Computed values

Formula; Symmetry; System; Method; Remark; Energy relative to the Cm ordering with 42% unlike pairs [meV atom⁻¹]
monoclinic Pb₈S₅Se₃; Cm; Cm configuration, 50% heteroatomic pairs; HSE06; doubtful: it includes the strain energy of another functional's geometry; 0.178
monoclinic C₄GeSi₃; Cm; Cm configuration, 38% heteroatomic pairs; HSE06; -; -2.489
monoclinic AlAs₅B₂Ga₂; Cm; -; MS1; doubtful: it includes the strain energy of another functional's geometry; -4.360
Be2ZnCd2SSe4; Cm; Cm order with 67% unlike pairs; HSE06; -; -5.467